Calculated properties

When Ba2SnMo2N4 (barium tin molybdenum nitride) (space group #4) is calculated with DFT-r2SCAN, the energy of formation is -0.71 eV/atom.
We ran DFT-r2SCAN on SrTiInSi2 (strontium titanium indium silicide) (space group #63) and found that its volume is 22.0 Å³/atom.
We ran DFT-HSE06 on Lu2BeO4 (lutetium beryllium oxide) (space group #12) and found that its calculated band gap is 4.00 eV.
We ran DFT-r2SCAN on NbMn6Os3 intermetallic (space group #155) and found that its energy above competing phases is 53 meV/atom and its states at Fermi level is 0.61 per eV per atom.
We ran spin-polarised G₀W₀@HSE06 (with r2SCAN+U's spin-orbit coupling added) on FeO (space group Immm) (start: HSE06) and found that its band gap by G0W0 from HSE06 with spin-orbit coupling is 2.07 eV, its splitting of the conduction edge between the spins by G0W0 from HSE06 with spin-orbit coupling is 0.00 eV and its margin from the conduction edge up to the lowest empty d level by G0W0 from HSE06 with spin-orbit coupling is 1.10 eV.
We ran DFT-r2SCAN on TaFeB (tantalum iron boride) (space group #189) and found that its net moment is 0.11 μB/atom.
We ran DFT-r2SCAN on Be2SeS (space group #122) and found that its volume is 15.8 Å³/atom.
We ran r2SCAN+rVV10 on Nb2Ni3P4 (niobium nickel phosphide) (space group #164) and found that its density is 6.53 g/cm³, its energy above competing phases is 73 meV/atom, its cohesive energy is 5.45 eV/atom and its states at Fermi level is 0.55 per eV per atom.